Computed values

At the r2SCAN meta-GGA level, LaLuGa₂O₆ in R32 shows a formation energy of -2.90 eV per atom.

At the HSE06 hybrid DFT level, Ca₃PbGe₂O₈ in C2 shows a formation energy of -2.29 eV per atom.

According to PET-OMat-S (machine-learned potential), Rb₂AgBr₃Cl in Amm2 has a formation energy of -1.32 eV per atom.

According to WC, Ni₅Cu₂Au₂ in Immm (remark: doubtful: it includes the strain energy of another functional's geometry) has a formation energy of 0.10 eV per atom.